GaIn2NSb2 in P3m1, No. 156, (11-20)-plane biaxial strain: -1.5%; PBEsol; DOS near EF (about ±0.2 eV): 0.224 states/eV per atom; polarization-averaged intraband plasma energy: 2.091 eV; directionally averaged resistivity–mean free path product: 54.38 10⁻¹⁶ Ω m²; strain energy: 3.185 meV/atom; average in-plane normal stress (+ tensile, − compressive): -1.418 GPa
Pt2CoAl3 in P4/mmm, -0.75% uniaxial strain along [110]; r2SCAN; DOS near EF (about ±0.2 eV): 0.436 states/eV per atom; strain energy: 0.332 meV/atom; longitudinal stress in uniaxial tension (+) or compression (−): -1.264 GPa